hydroxylated bixbyite In2O3(111), with 3.4 bridging OH per nm², O atom (in C5HF6O2; bonded to C, and to In of the surface; accepting an H bond from O; one of 2 alike) of reacted hexafluoroacetylacetone (enol) (split into C5HF6O2 (on In) and H (on O)), coverage 0.56 per nm² | r²SCAN on r²SCAN+rVV10 geometries (remark: other products may be lower) | ground-state Bader charge of O: -1.22 e | Bader atomic charge q(O) in the core-hole final state, hole charge counted: -0.74 e | gain in QTAIM electron population of the adsorbate due to the core hole (exaggerates the charge transfer): 0.26 | initial-state ΔBE(O 1s) range across like atoms (max − min): 0.20 eV
ordered Hf0.5Zr0.5O2 [Pc], carbon substitutional on oxygen next to a gallium substitutional on hafnium, polar orthorhombic, layer-by-layer Hf/Zr ordering on (001), defect charge +1, O site (nearest neighbors: 2 Hf at 2.12–2.24 Å, 2 Zr at 2.15–2.26 Å) | DFT (r2SCAN) | O Bader charge (one atom, 2.0 Å from the defect center): -1.25 e | O Bader charge (one atom, 2.1 Å from the defect center): -1.22 e | O Bader charge (one atom, 2.3 Å from the defect center): -1.35 e | average Bader charge of 2 O atoms 2.7 Å from the defect center: -1.33 e | Zr Bader charge (one atom, 2.8 Å from the defect center): 2.56 e | O Bader charge (one atom, 2.8 Å from the defect center): -1.32 e
hydroxylated (0001) surface of hexagonal La2O3 with 10.0 OH groups per nm², surface O atom (bonded to 5 La; 3.3 Å below the adsorbate-free surface's top heavy atom) beside the adsorbed product of the step O-AlCl2* + H2O → O-AlCl(OH)* + HCl (earlier: AlCl3 monomer binds at O-H and loses Cl as HCl), adsorbate coverage of 0.83 per nm² | r²SCAN on r²SCAN+rVV10 geometries (remark: one of several forms of this termination; the surface is metastable, as it has a lower form; the product may have lower forms; a little less sure, as it converged slowly) | Bader atomic charge q(O) in the core-hole final state, hole charge counted: -0.85 e
clean amorphous Al2O3, surface O atom (bonded to 3 Al; 1.3 Å below the adsorbate-free surface's top heavy atom) beside intact adsorbed acetic acid, adsorbate coverage of 0.90 per nm² | r²SCAN on r²SCAN+rVV10 geometries (remark: one small patch, and a learned potential made the glass; at best metastable, as a reacted form is lower) | ground-state Bader charge of O: -1.64 e | Bader atomic charge q(O) in the core-hole final state, hole charge counted: -0.92 e
(101) surface of α-cristobalite SiO2 with a single-silanol density of 4.9 nm⁻², O atom (in C10H28GeO2SbSi2; bonded to C and Ge; accepting an H bond from O; one of 2 alike) of the adsorbed product of the step O-Ge(OEt)3* + Sb(SiMe3)3 → O-Ge(OEt)2(Sb(SiMe3)2)* + SiMe3(OEt) (earlier: Ge(OEt)4 binds at O-H and loses OEt as EtOH), adsorbate coverage of 0.61 per nm² | r²SCAN on r²SCAN+rVV10 geometries (remark: the product may have lower forms; less sure, as electrons probably drifted into a level that the hole pulls down) | Bader atomic charge q(O) in the core-hole final state, hole charge counted: -0.71 e | gain in QTAIM electron population of the adsorbate due to the core hole (exaggerates the charge transfer): 0.12
pristine monoclinic HfO2(001), O atom (bonded to C; 3.7 Å above the adsorbate-free surface's top heavy atom) of intact adsorbed Mo(CO)6, adsorbate coverage of 0.95 per nm² | r²SCAN on r²SCAN+rVV10 geometries (remark: the surface is metastable, as it has a lower form; a bond of the surface opens) | ground-state Bader charge of O: -1.12 e | Bader atomic charge q(O) in the core-hole final state, hole charge counted: -0.67 e | gain in QTAIM electron population of the adsorbate due to the core hole (exaggerates the charge transfer): 0.14
HfSiO4 [I41/amd], La on Hf's site next to a vacancy of O, charge -1 | DFT (r2SCAN) (remark: the vacancy's electrons may be shared out unevenly) | O Bader charge (one atom, 2.3 Å from the defect center): -1.50 e | Si Bader charge (one atom, 2.4 Å from the defect center): 1.87 e | average Bader charge of 2 O atoms 2.5 Å from the defect center: -1.50 e | average Bader charge of 2 O atoms 2.6 Å from the defect center: -1.49 e | Hf Bader charge (one atom, 2.9 Å from the defect center): 2.63 e | Si Bader charge (one atom, 3.0 Å from the defect center): 3.19 e
MgO [Fm-3m], Na on Mg's site next to a vacancy of O, charge +1 | DFT (r2SCAN) | average Bader charge of 4 O atoms 2.4 Å from the defect center: -1.65 e | average Bader charge of 4 Mg atoms 2.5 Å from the defect center: 1.65 e | average Bader charge of 4 O atoms 3.1 Å from the defect center: -1.68 e | O Bader charge (one atom, 3.2 Å from the defect center): -1.65 e | Mg Bader charge (one atom, 3.4 Å from the defect center): 1.65 e | average Bader charge of 4 O atoms 3.7 Å from the defect center: -1.68 e
anatase TiO2 [I41/amd], magnesium substitutional on titanium next to an yttrium substitutional on titanium, charge -1, atom: O with 1 O at 1.49 Å, 1 Mg at 1.98 Å, 1 Ti at 2.02 Å and 1 Y at 2.25 Å, 2.0 Å from the defect | DFT (r2SCAN) | ground-state Bader charge of O: -0.77 e | O Bader charge variation ΔQ with respect to the perfect lattice: 0.39 e
p(2×2)-O/Ir(111) (0.25 ML, fcc hollow), surface O atom (bonded to Ir, and to S of the adsorbate; 0.9 Å above the adsorbate-free surface's top heavy atom) beside reacted SOCl2 (split into ClOS (on Ir and O) and Cl (on Ir)), adsorbate coverage of 0.98 per nm² | r²SCAN on r²SCAN+rVV10 geometries (remark: other products may be lower) | ground-state Bader charge of O: -1.16 e | Bader atomic charge q(O) in the core-hole final state, hole charge counted: -0.76 e
pristine monoclinic ZrO2(-111), O atom (bonded to C, and to Zr of the surface; O-C 1.27 Å, O-surface Zr 2.22 Å) of intact adsorbed dicobalt hexacarbonyl tert-butylacetylene, adsorbate coverage of 0.75 per nm² | r²SCAN on r²SCAN+rVV10 geometries (remark: at best metastable, as a reacted form is lower) | ground-state Bader charge of O: -1.24 e | Bader atomic charge q(O) in the core-hole final state, hole charge counted: -0.74 e | gain in QTAIM electron population of the adsorbate due to the core hole (exaggerates the charge transfer): 0.26
clean (0001) surface of ruthenium, O atom (bonded to C and Hf) of intact adsorbed Hf(OEt)4, adsorbate coverage of 0.63 per nm² | r²SCAN on r²SCAN+rVV10 geometries | ground-state Bader charge of O: -1.23 e | Bader atomic charge q(O) in the core-hole final state, hole charge counted: -0.71 e | gain in QTAIM electron population of the adsorbate due to the core hole (exaggerates the charge transfer): 0.60
cubic Y2O3, oxygen divacancy, charge state 0 | DFT (r2SCAN) (remark: leaves out electrons in basins with no nucleus) | average Bader charge of 2 O atoms 4.2 Å from the defect center: -1.48 e | average Bader charge of 2 O atoms 4.3 Å from the defect center: -1.48 e | Y Bader charge (one atom, 5.4 Å from the defect center): 2.19 e | average Bader charge of 2 O atoms 5.9 Å from the defect center: -1.46 e
beta-Ga2O3 [C2/m], indium substitutional on gallium next to a zinc substitutional on gallium, charge -1, on the Ga site with 6 O at 1.94 to 2.07 Å, atom: O with 2 Ga at 1.84 to 2.01 Å, 1 In at 2.12 Å and 1 Zn at 2.21 Å, 2.1 Å from the defect | DFT (r2SCAN) | ground-state Bader charge of O: -1.30 e | O Bader charge variation ΔQ with respect to the perfect lattice: 0.01 e
amorphous Ta2O5 with 4.7 OH per nm², O atom (bonded to C, and to Ta of the surface) of intact adsorbed acetic acid, coverage 0.79 per nm² | r²SCAN on r²SCAN+rVV10 geometries (remark: one small patch, and a learned potential made the glass; the surface is metastable, as it has a lower form; at best metastable, as a reacted form is lower) | ground-state Bader charge of O: -1.24 e | Bader atomic charge q(O) in the core-hole final state, hole charge counted: -0.71 e | gain in QTAIM electron population of the adsorbate due to the core hole (exaggerates the charge transfer): 0.16
4H-SiC(000-1), with one H on each top C atom, O atom (bonded to C and Si of the surface) of adsorbed atomic O, coverage 1.02 per nm² | r²SCAN on r²SCAN+rVV10 geometries (remark: at best metastable, as a reacted form is lower; a bond of the surface opens) | ground-state Bader charge of O: -1.39 e | Bader atomic charge q(O) in the core-hole final state, hole charge counted: -0.81 e | gain in QTAIM electron population of the adsorbate due to the core hole (exaggerates the charge transfer): 0.42
p(2×2)-O/Pt(111) (0.25 ML, fcc hollow), O atom (in C2H3O; bonded to C, and to Pt of the surface) of reacted acetic acid (split into C2H3O (on O and Pt) and OH (on Pt)), adsorbate coverage of 0.94 per nm² | r²SCAN on r²SCAN+rVV10 geometries (remark: other products may be lower) | ground-state Bader charge of O: -1.09 e | Bader atomic charge q(O) in the core-hole final state, hole charge counted: -0.70 e | gain in QTAIM electron population of the adsorbate due to the core hole (exaggerates the charge transfer): 0.61
an extra O atom in amorphous Ti42C17N41, in one cell, at the highest saddle of the easiest endless path, with nearby atoms Ti 1.88, Ti 2.00, Ti 2.01 Å away | DFT (r2SCAN) (remark: a learned potential made the glass) | Bader atomic charge q(O): -1.16 e | estimated oxygen partial volume v_O: 13.1 Å³ | largest shift in a host atom's position (one carbon atom): 0.95 angstrom
TiC [Fm-3m], diffusion of interstitial oxygen, O on the C site with that atom kicked out in the ground state, at the highest saddle point for 3D diffusion, where O has 4 C and 4 Ti neighbors | DFT (r2SCAN) | q_Bader(O): -1.08 e | Bader atomic volume of oxygen: 7.3 Å³